the gas-phase reaction HfCl3(NMe2) → HfHCl3 + MeN=CH2; transition-state theory on ωB97M-V//PBE0-D3(BJ) (remark: not checked against measurements; the saddle lies below the separated products); base-10 logarithm of the high-pressure limiting rate constant (in s⁻¹) at 200 °C: -7.7; base-10 logarithm of the high-pressure limiting rate constant (in s⁻¹) at 300 °C: -4.1; base-10 logarithm of the high-pressure limiting rate constant (in s⁻¹) at 400 °C: -1.5